Computed values

Within PBE+SOC, half-Heusler LuAuSn (at 3 GPa) is found to have a density of states within about 0.2 eV of the Fermi level of 0.087 states/eV per atom.

MoCo$_3$ in Pm$\bar{3}$m, cubic (on the lattice of NbCo3) was studied in GGA-PBE, where its density of states within about 0.2 eV of the Fermi level equals 0.864 states/eV per atom, its mean Fermi velocity equals 2.293 10⁵ m/s, its spin polarisation near the Fermi level equals -8.12 % and its largest spin moment on one atom equals 0.283 μB.

Within GGA-PBE, Ru$_3$CoAl$_6$ in P3m1, trigonal (+1% uniaxial strain along [1-100]) is found to have a density of states within about 0.2 eV of the Fermi level of 0.512 states/eV per atom.

Within GGA-PBEsol, La$_8$Te in P$\bar{6}$2m, hexagonal (+4.5% shear strain between [11-20] and [1-100]) is found to have a density of states within about 0.2 eV of the Fermi level of 1.481 states/eV per atom, an energy relative to the unstrained cell of 2.701 meV/atom and a shear stress of 0.563 GPa.

Within GGA-PBEsol, AuAg$_3$In$_2$ in P$\bar{6}$m2, hexagonal (+3.6% biaxial strain in the (0001) plane) is found to have a density of states within about 0.2 eV of the Fermi level of 0.227 states/eV per atom, an energy relative to the unstrained cell of 29.40 meV/atom and a mean in-plane stress, positive in tension of 6.675 GPa.

Within r²SCAN, Hf2WMoN4 in C2/m (-1.2% uniaxial strain along [010]) is found to have a density of states within about 0.2 eV of the Fermi level of 0.232 states/eV per atom, an energy relative to the unstrained cell of 2.101 meV/atom and a uniaxial stress, positive in tension of -4.892 GPa.

Within GGA-PBE, MnMoCN in P-6m2 (+3.38% shear strain between [0001] and [1-100]) is found to have a density of states within about 0.2 eV of the Fermi level of 0.651 states/eV per atom, a spin polarisation near the Fermi level of -9.88 % and a largest spin moment on one atom of 2.416 μB.

ZrNiAl in P$\bar{6}$2m, hexagonal was studied in GGA-PBE, where its density of states within about 0.2 eV of the Fermi level equals 0.540 states/eV per atom.

Within GGA-PBE, IrNiGeSi in P4mm is found to have a density of states within about 0.2 eV of the Fermi level of 0.399 states/eV per atom and a mean Fermi velocity of 4.718 10⁵ m/s.

As measured, BiFeO3 (R3c) has an ordered moment of 3.8 μB (for Fe, approximate). Within GGA-PBEsol, rhombohedral BFO in R3c, rhombohedral (remark: not the ground state) is found to have a density of states within about 0.2 eV of the Fermi level of 0.592 states/eV per atom, a spin polarisation near the Fermi level of -56.31 % and a largest spin moment on one atom of 3.297 μB.

Ag$_2$F (disilver fluoride) in P$\bar{3}$m1, trigonal was studied in PBE+SOC, where its density of states within about 0.2 eV of the Fermi level equals 0.117 states/eV per atom.

CdBe$_2$Ge$_2$ in P4/nmm, tetragonal was studied in GGA-PBE, where its density of states within about 0.2 eV of the Fermi level equals 0.201 states/eV per atom.